Formula  Symmetry  Case  Functional  Remark  ²⁹Si isotropic hyperfine coupling constant [MHz]  Anisotropic part b of the silicon-29 hyperfine interaction (where A∥ = a + 2b) [MHz]
4H-silicon carbide  P6_3mc  Mo at the Si position (Mo_Si), 4H polytype, charge -1, spin 3/2, on the quasi-cubic site of Si, about Cs symmetry, nucleus: Si with 4 C at 1.83 to 1.89 Å, 3.12 Å from the atom with the most spin, mean of 2 alike  HSE06  the isotropic part lacks core polarization  -12.4  -0.87